When an H atom (of a hydroxyl; nearest O at 0.980 and 1.93 Å; its O has In at 2.11 Å (which has 6 O), In at 2.14 Å (6 O)) at interstitial H (charge +1; as a hydroxyl; nearest metals In at 2.6 Å, Zn at 2.6 Å, In at 2.6 Å, Ga at 2.7 Å and Zn at 2.9 Å) in amorphous InGaZnO4 (cooled at 3 K/ps) is calculated with HSE06 on r²SCAN geometries (remark: such values missed their lab check, which had only other elements; a learned potential made the glass; includes a lasting rearrangement of the glass), the ²H quadrupole coupling constant C_Q is 0.248 MHz and the ηQ is 0.10.